B8 MgTe, (0001) plane strained biaxially by +0.5%
functional: r2SCAN+D3(BJ)-ATM
lowest optical phonon frequency at Γ (imaginary shown as negative): 94.96 cm⁻¹
orientationally averaged electronic relative permittivity εr,∞: 7.599
zero-frequency electronic refractive index (directional average): 2.757
linear birefringence (e-ray index minus o-ray index): 0.008

Ca₂Pt₅AuAl₄ (Cmmm), uniaxially strained by +1.5% along [001]
functional: optB88-vdW
calculated bandgap energy: 0.00 eV